Simulation summary

Q: What does r2SCAN+rVV10 give for CsRbTe5 (Cm)?
A: The elastic constant (C11) is 29.0 GPa, the elastic constant (C12) is 14.5 GPa, the elastic constant (C13) is 13.8 GPa, the elastic constant (C22) is 26.9 GPa, the elastic constant (C23) is 8.4 GPa and the elastic constant (C33) is 30.0 GPa.

Q: What does r2SCAN+rVV10 give for AuS (C2/m)?
A: The elastic constant (C46) is 2.2 GPa.

Task: estimate the r2SCAN result for YPtGa4 (Cmcm).
Answer: elastic constant (C44) 40.1 GPa, elastic constant (C55) 58.9 GPa and elastic constant (C66) 39.1 GPa

Q: What does r2SCAN+U give for NiPtF6 (R-3)?
A: The elastic constant (C15) is 0.8 GPa.

Q: What does r2SCAN give for Ca3Ir4Ge4 (I-43m)?
A: The elastic constant (C11) is 195 GPa, the elastic constant (C12) is 101 GPa and the elastic constant (C44) is 43.5 GPa.

Q: What does r2SCAN+U+rVV10 give for NH4VO(PO4)·H2O (P21)?
A: The elastic constant (C46) is 2.5 GPa.

Task: estimate the r2SCAN result for La2Al2Ge (Cmcm).
Answer: elastic constant (C11) 111 GPa, elastic constant (C12) 33.0 GPa, elastic constant (C13) 46.8 GPa, elastic constant (C22) 143 GPa, elastic constant (C23) 39.6 GPa and elastic constant (C33) 112 GPa

Q: What does r2SCAN+U give for Mn5In3O12 (P1)?
A: The elastic constant (C24) is -1.4 GPa, the elastic constant (C25) is -14.4 GPa, the elastic constant (C26) is -2.2 GPa, the elastic constant (C34) is -2.9 GPa, the elastic constant (C35) is -12.6 GPa and the elastic constant (C36) is -0.4 GPa.

Task: estimate the r2SCAN+U result for Mn2(SO4)3 (R-3).
Answer: elastic constant (C11) 86.0 GPa, elastic constant (C12) 14.8 GPa, elastic constant (C13) 29.3 GPa, elastic constant (C33) 75.9 GPa, elastic constant (C44) 40.6 GPa and elastic constant (C14) -3.6 GPa

Task: estimate the r2SCAN result for Sr3Ta2O8 (C2/c).
Answer: elastic constant (C44) 38.1 GPa, elastic constant (C55) 50.3 GPa, elastic constant (C66) 42.9 GPa, elastic constant (C15) -21.7 GPa, elastic constant (C25) 7.7 GPa and elastic constant (C35) -11.6 GPa

Task: estimate the r2SCAN result for Rh6Sn3B2Bi2 (P-62m).
Answer: elastic constant (C11) 237 GPa, elastic constant (C12) 104 GPa, elastic constant (C13) 98.6 GPa, elastic constant (C33) 287 GPa and elastic constant (C44) 46.9 GPa

Task: estimate the r2SCAN result for CuInTiSe2S (Cmcm).
Answer: elastic constant (C11) 109 GPa, elastic constant (C12) 23.5 GPa, elastic constant (C13) 21.2 GPa, elastic constant (C22) 53.5 GPa, elastic constant (C23) 12.6 GPa and elastic constant (C33) 120 GPa

Task: estimate the r2SCAN result for Hf4Fe3Ru (P4/mmm).
Answer: elastic constant (C11) 335 GPa, elastic constant (C12) 88.4 GPa, elastic constant (C13) 84.1 GPa, elastic constant (C33) 346 GPa, elastic constant (C44) 69.0 GPa and elastic constant (C66) 77.7 GPa

Task: estimate the r2SCAN+rVV10 result for CaGa2I8 (C2/m) (remark: elastically unstable).
Answer: elastic constant (C11) 14.9 GPa, elastic constant (C12) 9.6 GPa, elastic constant (C13) 5.8 GPa, elastic constant (C22) 9.0 GPa, elastic constant (C23) 5.9 GPa and elastic constant (C33) 23.0 GPa

Task: estimate the r2SCAN result for Ag2CO3 (P21/m).
Answer: elastic constant (C44) 27.0 GPa, elastic constant (C55) 24.2 GPa, elastic constant (C66) 7.8 GPa, elastic constant (C15) 14.1 GPa, elastic constant (C25) 28.5 GPa and elastic constant (C35) 35.5 GPa

Q: What does r2SCAN give for MgZnGa (C2/m)?
A: The elastic constant (C46) is 7.3 GPa.

Task: estimate the r2SCAN+rVV10 result for Ta2NiS4 (P-3m1).
Answer: elastic constant (C11) 237 GPa, elastic constant (C12) 74.1 GPa, elastic constant (C13) 23.0 GPa, elastic constant (C33) 79.1 GPa, elastic constant (C44) 22.1 GPa and elastic constant (C14) -3.5 GPa

Task: estimate the r2SCAN+U+rVV10 result for V6O5F19 (Cm).
Answer: elastic constant (C11) 73.2 GPa, elastic constant (C12) 13.3 GPa, elastic constant (C13) 27.6 GPa, elastic constant (C22) 31.4 GPa, elastic constant (C23) 16.1 GPa and elastic constant (C33) 93.6 GPa

Task: estimate the r2SCAN result for Mn2Ni5Si (Pbam).
Answer: elastic constant (C44) 115 GPa, elastic constant (C55) 114 GPa and elastic constant (C66) 45.9 GPa

Q: What does r2SCAN give for La2Pd6AuB (C2/m)?
A: The elastic constant (C44) is 29.4 GPa, the elastic constant (C55) is 25.8 GPa, the elastic constant (C66) is 46.6 GPa, the elastic constant (C15) is 22.2 GPa, the elastic constant (C25) is -22.1 GPa and the elastic constant (C35) is 15.1 GPa.

Q: What does r2SCAN+rVV10 give for Y2InAs (Cmcm)?
A: The elastic constant (C11) is 83.1 GPa, the elastic constant (C12) is 49.9 GPa, the elastic constant (C13) is 67.3 GPa, the elastic constant (C22) is 146 GPa, the elastic constant (C23) is 31.0 GPa and the elastic constant (C33) is 119 GPa.

Q: What does r2SCAN give for KLaSi(CN2)4 (P2_12_12)?
A: The elastic constant (C44) is 17.3 GPa, the elastic constant (C55) is 11.3 GPa and the elastic constant (C66) is 34.2 GPa.

Q: What does r2SCAN+rVV10 give for Sr2Y4Sb3N2 (I4/mmm)?
A: The elastic constant (C11) is 146 GPa, the elastic constant (C12) is 58.4 GPa, the elastic constant (C13) is 28.6 GPa, the elastic constant (C33) is 111 GPa, the elastic constant (C44) is 32.2 GPa and the elastic constant (C66) is 70.7 GPa.

Q: What does r2SCAN give for YbCr2Si2 (I4/mmm)?
A: The elastic constant (C11) is 133 GPa, the elastic constant (C12) is 57.6 GPa, the elastic constant (C13) is 52.8 GPa, the elastic constant (C33) is 211 GPa, the elastic constant (C44) is 80.4 GPa and the elastic constant (C66) is 65.2 GPa.

Task: estimate the r2SCAN result for CrRu5Ga4 (P4/mmm).
Answer: elastic constant (C11) 344 GPa, elastic constant (C12) 170 GPa, elastic constant (C13) 169 GPa, elastic constant (C33) 342 GPa, elastic constant (C44) 131 GPa and elastic constant (C66) 133 GPa

Q: What does r2SCAN+rVV10 give for stannous hydrogen phosphate (SnHPO4) (P2_1/c)?
A: The elastic constant (C44) is 11.6 GPa, the elastic constant (C55) is 26.3 GPa, the elastic constant (C66) is 11.1 GPa, the elastic constant (C15) is 11.7 GPa, the elastic constant (C25) is 1.2 GPa and the elastic constant (C35) is 2.5 GPa.

Q: What does r2SCAN give for Y8NiAg2 (C2/m)?
A: The elastic constant (C11) is 80.5 GPa, the elastic constant (C12) is 32.9 GPa, the elastic constant (C13) is 43.3 GPa, the elastic constant (C22) is 90.6 GPa, the elastic constant (C23) is 36.2 GPa and the elastic constant (C33) is 81.5 GPa.

Q: What does r2SCAN+rVV10 give for C10H18CaO5 (P-1)?
A: The elastic constant (C24) is 7.7 GPa, the elastic constant (C25) is -2.2 GPa, the elastic constant (C26) is 6.8 GPa, the elastic constant (C34) is 49.6 GPa, the elastic constant (C35) is -4.9 GPa and the elastic constant (C36) is -0.3 GPa.

Q: What does r2SCAN+rVV10 give for PtI3 (C2/c)?
A: The elastic constant (C44) is 19.8 GPa, the elastic constant (C55) is 15.2 GPa, the elastic constant (C66) is 14.1 GPa, the elastic constant (C15) is 1.6 GPa, the elastic constant (C25) is -1.1 GPa and the elastic constant (C35) is 3.4 GPa.

Q: What does r2SCAN give for Au4SnBi (F-43m)?
A: The elastic constant (C11) is 121 GPa, the elastic constant (C12) is 96.9 GPa and the elastic constant (C44) is 17.7 GPa.

Q: What does r2SCAN+U give for MgMnTi2O6 (R3)?
A: The elastic constant (C11) is 333 GPa, the elastic constant (C12) is 152 GPa, the elastic constant (C13) is 96.7 GPa, the elastic constant (C33) is 260 GPa, the elastic constant (C44) is 71.0 GPa and the elastic constant (C14) is 14.4 GPa.

Q: What does r2SCAN+rVV10 give for C18H20Li2O12 (P-1)?
A: The elastic constant (C45) is -0.7 GPa, the elastic constant (C46) is -3.6 GPa and the elastic constant (C56) is 0.4 GPa.